Computed values

- Mg3HfPd4 intermetallic [Im-3m, #229], wavelength: 633, thickness: 10: PBEsol volume-normalized absorption cross-section of a small spherical particle in water, averaged over λ = 700–1350 nm 5.9 μm² per μm³, mean imaginary relative permittivity ε″ due to interband transitions in the 800–2500 nm range 25.7
- sillenite TiBi12O20: r²SCAN largest principal effective mass of holes 1.37 mₑ, energy separation to the next band at the valence band maximum 0.00 eV, minimum energy separation to the next conduction band for states near the CBM 0.00 eV, minimum splitting between the top two valence bands near the VBM 0.00 eV, abs(E_c↑ − E_c↓) 0.00 eV, energy separation between the VBM and the opposite-spin valence band edge 0.00 eV